| crystal | case | functional | remark | result |
|---|---|---|---|---|
| 180° polarization domain wall with (100) as its wall plane in ferroelectric tetragonal PbTiO3 | both lattice directions normal to the polar axis strained by -1% | DFT (r2SCAN) | not checked against measurements | difference in polarization between the domains on either side of the wall 244.9 μC/cm² |
| Cr_Mo+V_S defect complex in free-standing 2H-MoS2 single layer | - | rev-vdW-DF2 | its spin or shape changed in this method; such values missed their lab check | (1+/0) level relative to the valence band maximum -0.29 eV; (1+/0) level's depth below the conduction band minimum 2.02 eV; ε(+1/0) vs. vacuum -6.45 eV; (0/1-) level relative to the valence band maximum 1.16 eV; (0/1-) level's depth below the conduction band minimum 0.57 eV; ε(0/-1) vs. vacuum -5.00 eV |